Computed values

We ran PET-OMAD-S (machine-learned potential) on Al6As3In2Sb5 (space group #156) and found that its atomic volume is 28.0 Å³ per atom.

We ran GGA-PBEsol on O4Rb3Sb (space group #44) and found that its atomic volume is 24.1 Å³ per atom.